Calculated properties

Formula & System & Functional & Remark & Energy of the segregated solute minus that of the solute on a substitutional site in bulk Mo [eV] \\
\hline
Hf segregated to the coincidence interface between Mo(001) and TiN(001) & substituting for Mo 2.9 Å from the interface plane, one solute atom per 0.79 nm², matched at 8:9 surface cells, rotated by 45°, TiN strained by -0.7% and -0.7% & r2SCAN & not checked against measurements; an idealized interface, with no sites tried inside the TiN & 0.05 \\
Pt segregated at the Σ9 (221)[1$\bar{1}$0] symmetric tilt grain boundary in bcc Mo & substituting on the most compressed Mo site, one solute atom per 0.89 nm² & r2SCAN & this method missed its lab check & -1.69 \\